When Ni on La's site in hexagonal La2O3 in P-3m1 (net spin 1 μB at charge -2 and 0 μB at charge -3) is calculated with DD-r²SCAN (remark: it has rearranged away from the named sites; a lower electronic state was found; the carrier changes its orbital on the way; such barriers missed their lab check, and real ones can be far lower), the classical capture barrier from the configuration-coordinate curves (electron capture at charge -2) is 0.11 eV and the Marcus capture barrier (electron capture at charge -2) is 0.07 eV. When a supported 6-atom Mg cluster on hydroxylated m-HfO₂(1̄11) bearing 2.3 terminal and 2.3 bridging OH groups per square nanometre (unreacted with the surface) is calculated with rev-vdW-DF2 (remark: the same calculation in r2SCAN+rVV10 missed its lab check; the flat form isn't level), the energy of the heaped or upright form less the flat-lying form is -0.27 eV. When an O atom (neighbours In at 2.11 Å (which has 5 O), In at 2.13 Å (5 O), In at 2.14 Å (5 O), Zn at 2.29 Å (3 O); 3.41 Å from the defect) at an O vacancy holding one H (charge -1; as H on metal; the missing O was bonded to 4 In; nearest metals In at 1.7 Å, In at 2.4 Å, In at 2.5 Å, In at 2.5 Å and Zn at 2.8 Å) in amorphous InZnO_x (In/Zn = 2/1) is calculated with LAK ΔSCF on r²SCAN geometries (remark: not checked against measurements; a learned potential made the glass; it may ionize in a larger cell; metals trap two of the electrons, and in HSE06 such forms are almost never as stable as charge +1; includes a lasting rearrangement of the glass; without the cell's charged background, about 0.2 eV higher per unit of positive charge), the core-level O 1s binding-energy shift (relative to its element's mean in the defect-free film) is 0.22 eV. When an unsupported 1.78-nm-thick nanosheet with (0001) faces, made of hexagonal rhenium (Re) in P6₃/mmc (8 atomic layers, 300 K, current along [1-100]) is calculated with PBEsol on rescaled r²SCAN geometries (remark: not checked against measurements), the ballistic conductance per width (Fermi level shifted by -0.2 eV) is 31.2 G₀/nm, the ballistic conductance per width (Fermi level shifted by -0.1 eV) is 27.7 G₀/nm, the ballistic conductance per width (Fermi level shifted by +0.1 eV) is 23.5 G₀/nm and the ballistic conductance per width (Fermi level shifted by +0.2 eV) is 24.2 G₀/nm. We ran DFT (LDA) on polar orthorhombic (Pca21) ZrO2 (clamped to the polar phase's (101) plane at +2% biaxial strain, in its own lowest orientation) (remark: not checked against measurements) and found that its calculated band gap is 3.82 eV. We ran binary-encounter-Bethe (BEB) theory on G0W0 levels//ωB97X-D3(BJ) on gaseous Fe(O2CH)2 (name: bis(formato)iron) (remark: not checked against measurements) and found that its peak total electron-impact ionization cross section is 13.3 Å² and its electron energy at the peak of the ionization cross section is 100 eV. We ran PBEsol on rescaled r²SCAN geometries on brittle cleavage parallel to the (100) crystallographic plane of tetragonal tantalum phosphide (TaP) in I4₁md (NbAs-type structure, a cut that shares one atomic plane's atoms between the two sides, with P outermost on one side and Ta and P on the other) (remark: not checked against measurements; may be of another magnetic state) and found that its rigid work of separation (both faces together, unrelaxed) is 6.57 J/m² and its peak traction (in rigid separation, estimated at r2SCAN's peak opening) is 44.0 GPa. We ran DFT (r2SCAN) on La_Al in corundum (aluminum oxide) (net spin 2 μB at charge +2 and 1 μB at charge +1) (remark: one charge would lose its carrier to a band; such energies were too low in their lab check) and found that its vertical emission energy if radiative (electron capture at charge +2) is 6.70 eV and its vertical photoionization energy (hole release from charge +2) is 0.45 eV. We ran BEEF-vdW on rescaled rev-vdW-DF2 geometries on one hydrogen atom incorporated on the silicon sublattice of NiSi at 5.0 Å below the Ni/Si-terminated (010) face (axes b < a < c, H sits at the side of the vacancy, whose formation is included) (remark: the same calculation in rev-vdW-DF2 missed its lab check on pure metals) and found that its substitution energy (H taken from gaseous ½ H2, Si returned to solid Si) is 1.60 eV. We ran DFT-PBEsol on cubic boron arsenide (BAs) in F4̄3m (in biaxial tension in (100), equal strains in the plane, free along its normal) and found that its mean in-plane true stress (at 0.8% biaxial strain) is 2.44 GPa, its mean in-plane true stress (at 2% biaxial strain) is 5.80 GPa, its mean in-plane true stress (at 4% biaxial strain) is 10.8 GPa, its mean in-plane true stress (at 6% biaxial strain) is 15.0 GPa, its mean in-plane true stress (at 8% biaxial strain) is 18.4 GPa and its mean in-plane true stress (at 10% biaxial strain) is 21.2 GPa. We ran transition-state theory on ωB97M-V//r²SCAN+rVV10 on the reaction O-Mo(NtBu)2(NMe2)* + H2O → O-Mo(NtBu)(NHtBu)(NMe2)(OH)* (addition across a double bond; following O-H* + Mo(NtBu)2(NMe2)2 → O-Mo(NtBu)2(NMe2)* + HNMe2; the grafted Mo is bonded to one O of the surface) on hydroxylated (101) surface of α-cristobalite SiO₂, 4.9 OH nm⁻², all single silanols (1.63 nm² cell) (remark: not checked against measurements) and found that its log10 of the rate constant of crossing the barrier in s⁻¹ (from the adsorbed state, 300 °C) is 7.5 and its log10 of the rate constant of crossing the barrier in s⁻¹ (from the adsorbed state, 400 °C) is 8.3. When TS2 (aqueous Si–O cleavage by HF₂⁻, SiF₃-OSi(OH)₃ cluster model of SiO₂) (1 further explicit water, etchant at 1 mol/L, associative path; at this point: Si-F forms and H transfer) is calculated with ωB97M-V/SMD//B3LYP-D4, the Si-O Wiberg bond order (bond to the leaving group) is 0.63, the intrinsic atomic orbital charge on the central Si is 2.04 e, the intrinsic atomic orbital charge on the leaving O is -1.03 e and the Si-F Wiberg bond order (forming bond) is 0.08. We ran harmonic transition-state theory on r²SCAN+rVV10//rev-vdW-DF2 on (CH₃)₂NNH₂* dissociation into N(CH₃)₂* and NH₂* on F-precovered Ru(0001) (11.8 F/nm²) (1.02 nm² cell) (remark: the same calculation in rev-vdW-DF2 missed its lab check on clean surfaces' barriers; the barrier may be too high, as the path starts above the reactants' lowest state; any barrier to entering the layer is left out; may be too fast, as any rise to the separated fragments isn't counted) and found that its log10 of the reaction probability per collision from the gas (300 °C, if the layer doesn't block it) is 0.0. We ran ωB97X-D3(BJ) on gaseous AsCl2(NiPr2)⁻ (doublet, anion of: dichloro(diisopropylamino)arsine) and found that its Hirshfeld charge on the As atom is 0.21 e, its Hirshfeld charge on each Cl atom is -0.46 e, its Hirshfeld charge on the diisopropylamido ligand is -0.28 e, its Hirshfeld spin population on the As atom is 0.75, its Hirshfeld spin population on each Cl atom is 0.07 and its Hirshfeld spin population on the diisopropylamido ligand is 0.11. We ran r²SCAN ΔSCF on r²SCAN+rVV10 geometries on an O atom (bonded to C, and to Ge of the surface; accepting an H bond from O) of intact adsorbed hexafluoroacetylacetone (enol) on unpassivated germanium (100) in the p(2×2) tilted-dimer structure (coverage 0.78 per nm²) (remark: its lab check passed, but had no case like this) and found that its core-level O 1s binding energy (from the vacuum level of the adsorbate-free surface, calibrated to one measured line) is 536.53 eV. We ran r²SCAN+rVV10 on a lone Ta atom adsorbed on Mo(110) with both in-plane lattice constants expanded by 3% (remark: not checked against measurements) and found that its hopping diffusion barrier in the easiest direction is 0.577 eV.